aqueous [Sn(C3H4N2)(OH)(H2O)2]⁺, seesaw, singlet, ligand bound by 1 ring N, protonated at ring N; ligand, in any protonation state: pyrazole by B3LYP-D4/C-PCM with 12 explicit outer waters -> Sn–N(ligand ring) bond length (mean) 2.335 Å, mean Sn–OH bond distance 2.108 Å, mean Sn–O(H2O) bond length 2.510 Å, number of solute–H···OH₂ hydrogen bonds to the outer waters 6, number of H-bonds accepted by the solute from the outer waters 3